Task: estimate the optB86b-vdW result for SnGeF4 in P2/c.
Answer: formation energy -2.26 eV/atom

Q: What does PBEsol give for tetragonal Ba2ZrSi2O8 in P4bm?
A: The formation energy is -3.13 eV/atom.